rev-vdW-DF2 gives the reaction Cu(hfac)* → Cu* + hfac* on Al-terminated θ-CuAl2(001) (hfac: hexafluoroacetylacetonate) (remark: this method missed its lab check; the surface itself rearranges; an earlier saddle may be higher) an activation barrier from the adsorbed reactant of 0.31 eV.
HSE06 predicts that Co on Cu's site in Cu2O (Pn-3m) has a distance from the Co atom to its nearest neighbour, O (charge +1) of 1.84 Å, a displacement of the Co atom from the lattice site (charge +1) of 0.00 Å, a distance from the Co atom to its nearest neighbour, O (charge 0) of 1.83 Å and a displacement of the Co atom from the lattice site (charge 0) of 0.00 Å.
r²SCAN predicts that an ordered substitutional alloy with Ga occupying 1/6 of the Al sites in AlN (aluminum nitride) (No. 186) (wurtzite structure, neutral Al5GaN6 cell of symmetry P31m, in shear on (10-10) along [-12-10], other stresses relaxed) (remark: on a k-mesh that may miss the band edges) has a calculated band gap (from the highest filled to the lowest empty level, so zero if the guest adds carriers, at 17.5% shear strain) of 3.84 eV, a calculated band gap (from the highest filled to the lowest empty level, so zero if the guest adds carriers, at 21% shear strain) of 3.72 eV, a calculated band gap (from the highest filled to the lowest empty level, so zero if the guest adds carriers, at 24.5% shear strain) of 3.64 eV, a calculated band gap (from the highest filled to the lowest empty level, so zero if the guest adds carriers, at 26.2% shear strain) of 3.58 eV and a calculated band gap (from the highest filled to the lowest empty level, so zero if the guest adds carriers, at 28% shear strain) of 3.45 eV.
r2SCAN with half a core hole gives an O atom (neighbours Zn at 2.00 Å (which has 4 O), Zn at 2.06 Å (5 O), In at 2.12 Å (6 O), In at 2.36 Å (6 O)) in a-In-Zn-O (cation ratio In:Zn = 1:1) (defect-free, quenched sample 1, 1 eV broadening, energy scale calibrated to ZnO's measured peak) (remark: not checked against measurements; a learned potential made the glass) a peak cross-section of the O K-edge absorption (1st of 3 peaks) of 1.20 Mb, a peak cross-section of the O K-edge absorption (2nd of 3 peaks) of 1.10 Mb and a peak cross-section of the O K-edge absorption (3rd of 3 peaks) of 0.45 Mb.
r2SCAN+rVV10 predicts that a neutral Al atom on Ga's site in H-covered 2×2 GaN(0001) with adsorbed N adatoms (1.05 nm² cell) has a mean length of the Al atom's bonds to the host (in the top atomic layer (a covered site)) of 1.87 Å, a mean length of the Al atom's bonds to the host (in the top atomic layer (a site that bears an adatom)) of 1.94 Å, a mean length of the Al atom's bonds to the host (in the third atomic layer) of 1.89 Å and a mean length of the Al atom's bonds to the host (in the fifth atomic layer) of 1.89 Å.
r2SCAN with semicore states gives an O atom (bonded to 3 In and 1 Zn at 2.04 to 2.34 Å) in amorphous mixed oxide of indium, gallium and zinc in the atomic proportions 3:1:2 (defect-free, quenched sample 5) (remark: such values missed their lab check; a learned potential made the glass) a quadrupole coupling C_Q of ¹⁷O of -2.83 MHz.
LAK on r2SCAN geometries predicts that a Zn atom (bonded to 4 O at 1.91 to 2.09 Å) in amorphous mixed oxide of indium, gallium and zinc in the atomic proportions 1:1:2 (defect-free, quenched sample 4) (remark: such values missed their lab check; a learned potential made the glass) has a quadrupole coupling C_Q of ⁶⁷Zn of 26.7 MHz.
ωB97M-V//ωB97X-D3(BJ) gives gaseous IrCp(C2H4)2 (name: (cyclopentadienyl)bis(ethylene)iridium) a change in the cation's energy on relaxing from the neutral's geometry of -0.63 eV.
r2SCAN+rVV10 predicts that tetrakis(dimethylamido)hafnium adsorbed on a full inhibitor layer of acetylacetone (enol) (bound by Hacac → C5H7O2* + ½ H2; 2.7 per nm²) on clean cobalt (0001) surface (1.47 nm² cell) has a shortest distance from the molecule's Hf to an inhibitor's H of 3.13 Å, a height of the precursor's Hf above the undisturbed layer's top heavy atom of 3.7 Å and a net Bader charge of the adsorbed molecule of 0.02 e.
RPBE ΔSCF on r2SCAN+rVV10 geometries gives an O atom (bonded to H, and to 3 Rh of the surface) of intact adsorbed OH on adsorbate-free Rh(111) (coverage 1.01 per nm²) (remark: not checked against measurements) a core-level O 1s binding-energy shift (relative to O bonded to 2 H in gaseous H2O, after adding the adsorbate-free surface's work function) of -3.62 eV.
r2SCAN ΔSCF on r2SCAN+rVV10 geometries predicts that an F atom (bonded to Si; one of 2 alike) of intact adsorbed SiF2 on O-covered Ir(111) (0.25 ML, fcc sites, 2×2) (coverage 0.98 per nm²) (remark: not checked against measurements; a bond of the surface opens) has a core-level F 1s binding-energy shift (relative to F bonded to Si in gaseous SiF2, after adding the adsorbate-free surface's work function) of -2.75 eV, an initial-state part of the F 1s shift (relative to F bonded to Si in gaseous SiF2, after adding the adsorbate-free surface's work function) of -0.59 eV and a final-state (screening) part of the F 1s shift (relative to F bonded to Si in gaseous SiF2, after adding the adsorbate-free surface's work function) of -2.16 eV.
harmonic transition-state theory on optB88-vdW//rev-vdW-DF2 gives breakdown of CHCHCCHCH already adsorbed on Co/Si-terminated CoSi$_{2}$(110) into CHCHCCH* and CH* (remark: the same calculation in rev-vdW-DF2 missed its lab check on barriers) a log10 of the forward rate constant in s⁻¹ (200 °C) of -5.2, a log10 of the forward rate constant in s⁻¹ (300 °C) of -2.0, a log10 of the forward rate constant in s⁻¹ (400 °C) of 0.2 and a log10 of the backward rate constant in s⁻¹ (300 °C, per site at unit coverages) of 4.7.